Computed values

Task: estimate the GGA-PBEsol result for CuAg5 [Cmmm] (+1.5% biaxial strain in the (001) plane).
Answer: volume per atom 16 Å³ per atom

Q: What does SevenNet-l3i5 (machine-learned potential) give for Mn3Co4Sn [P4/mmm, tetragonal]?
A: The lowest zone-center optical phonon frequency (negative if imaginary) is 97.20 cm-1.